Within HSE06 on r2SCAN geometries, an O vacancy (charge +1; the missing O was bonded to 1 Ga and 2 Zn; nearest metals Ga at 1.8 Å, Zn at 2.1 Å, Zn at 2.1 Å, Zn at 3.2 Å and Zn at 3.5 Å) in amorphous phase of InGaZnO4 (3 K/ps quench) (remark: not checked against measurements; a learned potential made the glass; this form is never the stable one in HSE06) is found to have a standard deviation of the full EPR spectrum due to In, Ga and H hyperfine splittings of 92.3 mT, a standard deviation of the full EPR spectrum due to In, Ga and H hyperfine splittings excluding the largest-contributing nucleus of 9.8 mT and a participation ratio P of the spin distribution (~170-atom cell, whole cell = 1) of 0.030.